According to DFT-PBE, spinel CdRh₂O₄ has a softest optical mode frequency at q = 0 (negative if unstable) of 115.5 1/cm and an optical anisotropy Δn (ne − no) of 0.000.

At the PET-MAD-S 1.6 (machine-learned potential) level, cesium hexachlorogermanate (Cs₂GeCl₆) in Fm3̄m shows a softest optical mode frequency at q = 0 (negative if unstable) of 68.76 1/cm.

According to PBEsol+U, cubic perovskite potassium nickel trifluoride in Pm3̄m (remark: not the ground state) has a softest optical mode frequency at q = 0 (negative if unstable) of 130.1 1/cm.

According to DFT-PBEsol, δ′-niobium mononitride in P6₃/mmc (+2.4% uniaxial strain along [0001]) has a softest optical mode frequency at q = 0 (negative if unstable) of 176.0 1/cm.

At the PET-MAD-S 1.6 (machine-learned potential) level, BiSbTe₃ in Cc shows a softest optical mode frequency at q = 0 (negative if unstable) of 30.00 1/cm.

At the PET-OMat-S+D3(BJ) (machine-learned potential) level, an isolated sheet of ordered W₀.₅Mo₀.₅S₂ (+3.2% uniaxial strain along a shortest lattice vector, other dimensions held) shows a softest optical mode frequency at q = 0 (negative if unstable) of 142.8 1/cm.

At the DFT (LDA) level, CuBiNF in R3m (remark: doubtful) shows a softest optical mode frequency at q = 0 (negative if unstable) of -100.2 1/cm.

At the vdW-DF-cx level, ZB gallium(III) arsenide (+1% uniaxial strain along [111]) shows a softest optical mode frequency at q = 0 (negative if unstable) of 256.2 1/cm.

At the DFT-PBEsol level, O3-NaCrO2 in R-3m (-1% uniaxial strain along [1-100]) (remark: not the ground state) shows a softest optical mode frequency at q = 0 (negative if unstable) of 186.7 1/cm.

At the vdW-DF-cx level, Ca₂P in R3̄m shows a softest optical mode frequency at q = 0 (negative if unstable) of 155.1 1/cm.

According to SevenNet-l3i5 (machine-learned potential), ordered Zr₀.₅Ti₀.₅O in P6̄ has a softest optical mode frequency at q = 0 (negative if unstable) of 119.4 1/cm.

According to Stillinger-Weber (force field), ordered Cd₀.₅Zn₀.₅Se₀.₅Te₀.₅ in Pmm2 (+2% biaxial strain in the (001) plane, other dimensions held) has a softest optical mode frequency at q = 0 (negative if unstable) of 96.04 1/cm.

According to DFT-PBEsol, hexagonal-diamond germanium (+2.4% uniaxial strain along [11-20]) has a softest optical mode frequency at q = 0 (negative if unstable) of 48.59 1/cm.

At the PET-OMat-S (machine-learned potential) level, rock-salt titanium mononitride in Fm3̄m (-1.5% biaxial strain in the (110) plane) shows a softest optical mode frequency at q = 0 (negative if unstable) of 492.2 1/cm.

According to CHGNet 0.3.0 (machine-learned potential), δ′-LiAl₃ in Pm3̄m (+1.5% uniaxial strain along [111]) has a softest optical mode frequency at q = 0 (negative if unstable) of 143.4 1/cm.

At the DFT (r2SCAN) level, ordered InSb₀.₅As₀.₅ in P4̄m2 shows a softest optical mode frequency at q = 0 (negative if unstable) of 37.91 1/cm.

At the DFT-PBE level, CdMnS2 in R3m (remark: not the ground state) shows a softest optical mode frequency at q = 0 (negative if unstable) of 51.23 1/cm.

According to DFT-PBEsol, Cu3Al in P4/mmm has a softest optical mode frequency at q = 0 (negative if unstable) of 165.1 1/cm.

At the DFT (r2SCAN) level, CsCl-type TiRu (+1.2% uniaxial strain along [110]) shows a softest optical mode frequency at q = 0 (negative if unstable) of 223.3 1/cm.

According to vdW-DF2, TiPBr in P6̄m2 (-1.5% biaxial strain in the (0001) plane) has a softest optical mode frequency at q = 0 (negative if unstable) of 16.95 1/cm.

At the DFT-PBEsol level, TaAl in P4/mmm shows a softest optical mode frequency at q = 0 (negative if unstable) of 218.0 1/cm.

At the PET-MAD-S 1.6 (machine-learned potential) level, ordered AlAs₀.₅Sb₀.₅ in R3m shows a softest optical mode frequency at q = 0 (negative if unstable) of 46.81 1/cm.

According to DFT-PBE, zinc-blende aluminum antimonide (-3% uniaxial strain along [111], other dimensions held) has a softest optical mode frequency at q = 0 (negative if unstable) of 313.3 1/cm.

At the PET-OMat-S (machine-learned potential) level, Zr₃Nb₃SnSb in R3 shows a softest optical mode frequency at q = 0 (negative if unstable) of 68.48 1/cm.